amorphous SiO2 with 4.1 OH per nm², MoCl5 adsorbed on a full inhibitor layer of butanoic acid (bound by nPrCOOH + OH* → C4H7O2* + H2O; 3.4 per nm²), 1.45 nm² cell by transition-state theory on optB88-vdW//r2SCAN+rVV10 (remark: not checked against measurements; one patch of a glass that a learned potential made; the slab has a lower form; with estimated vibrations) => Arrhenius activation energy of molecular desorption (400 °C) 1.37 eV, log10 of the rate constant of molecular desorption in s⁻¹ (250 °C) 4.3, log10 of the rate constant of molecular desorption in s⁻¹ (400 °C) 7.3, log10 of the rate constant of molecular desorption in s⁻¹ (550 °C) 9.2
clean W(110), bis(ethylcyclopentadienyl)ruthenium adsorbed on a full inhibitor layer of pyridine (bound by pyridine → C5H4N* + ½ H2; 4.7 per nm²), 1.48 nm² cell by transition-state theory on r2SCAN+rVV10 (remark: not checked against measurements; with estimated vibrations) => Arrhenius activation energy of molecular desorption (250 °C) 0.65 eV, log10 of the prefactor of molecular desorption in s⁻¹ (250 °C) 18.2, log10 of the rate constant of molecular desorption in s⁻¹ (150 °C) 10.4, log10 of the rate constant of molecular desorption in s⁻¹ (250 °C) 11.9, log10 of the rate constant of molecular desorption in s⁻¹ (350 °C) 12.9
amorphous HfO2 with 6.7 OH per 100 Å² of surface, MoCl5 adsorbed on a full inhibitor layer of acetic acid (bound by AcOH + OH* → C2H3O2* + H2O; 6.7 per nm²), less one molecule per cell,, 1.19 nm² cell by transition-state theory on HSE06-D3(BJ)//r2SCAN+rVV10 (remark: not checked against measurements; one patch of a glass that a learned potential made; with estimated vibrations) => Arrhenius activation energy of molecular desorption (400 °C) 1.45 eV, log10 of the rate constant of molecular desorption in s⁻¹ (250 °C) 5.1, log10 of the rate constant of molecular desorption in s⁻¹ (400 °C) 8.2, log10 of the rate constant of molecular desorption in s⁻¹ (550 °C) 10.2
bare Mo(110), H2 adsorbed on a full inhibitor layer of methoxytrimethylsilane (bound by SiMe3(OMe) → SiC4H11O* + ½ H2; 2.6 per nm²), 1.54 nm² cell by transition-state theory on rev-vdW-DF2//r2SCAN+rVV10 (remark: r2SCAN+rVV10 missed its lab check on layers' densities and losses; the adsorbed molecule has a nearly broken bond) => Arrhenius activation energy of molecular desorption (250 °C) 0.35 eV, log10 of the rate constant of molecular desorption in s⁻¹ (150 °C) 10.4, log10 of the rate constant of molecular desorption in s⁻¹ (250 °C) 11.2, log10 of the rate constant of molecular desorption in s⁻¹ (350 °C) 11.8, log10 of the rate constant of molecular desorption in s⁻¹ (450 °C) 12.1
a-Si3N4 with 4.3 NH2/nm² and 4.3 NH/nm², TiCl4 adsorbed on a full inhibitor layer of acetylacetone (enol) (bound by Hacac + NH2* → C5H7O2* + NH3; 3.4 per nm²), less one molecule per cell,, 1.16 nm² cell by transition-state theory on ωB97M-V//r2SCAN+rVV10 (remark: not checked against measurements; one patch of a glass that a learned potential made; the slab has a lower form; with estimated vibrations) => Arrhenius activation energy of molecular desorption (250 °C) 1.03 eV, log10 of the rate constant of molecular desorption in s⁻¹ (150 °C) 6.0, log10 of the rate constant of molecular desorption in s⁻¹ (250 °C) 8.4, log10 of the rate constant of molecular desorption in s⁻¹ (350 °C) 9.9
clean Ru(0001), TiCl4 adsorbed on a full inhibitor layer of acetic acid (bound by AcOH → C2H3O2* + ½ H2; 7.6 per nm²), less one molecule per cell,, 1.57 nm² cell by transition-state theory on rev-vdW-DF2//r2SCAN+rVV10 (remark: not checked against measurements; with estimated vibrations) => Arrhenius activation energy of molecular desorption (250 °C) 0.47 eV, log10 of the rate constant of molecular desorption in s⁻¹ (150 °C) 10.5, log10 of the rate constant of molecular desorption in s⁻¹ (250 °C) 11.6, log10 of the rate constant of molecular desorption in s⁻¹ (350 °C) 12.3
amorphous Al2O3 with 7.2 OH per 100 Å² of surface, WF6 adsorbed on a full inhibitor layer of aniline (bound by aniline + OH* → C6H6N* + H2O; 4.5 per nm²), less one molecule per cell,, 1.11 nm² cell by transition-state theory on r2SCAN+rVV10 (remark: not checked against measurements; one patch of a glass that a learned potential made; the slab has a lower form; with estimated vibrations) => Arrhenius activation energy of molecular desorption (400 °C) 0.80 eV, log10 of the prefactor of molecular desorption in s⁻¹ (400 °C) 17.7, log10 of the rate constant of molecular desorption in s⁻¹ (250 °C) 10.0, log10 of the rate constant of molecular desorption in s⁻¹ (400 °C) 11.7, log10 of the rate constant of molecular desorption in s⁻¹ (550 °C) 12.8